orthorhombic NbCo (Pnma)
functional: hybrid DFT (HSE06)
calculated band gap: 0.00 eV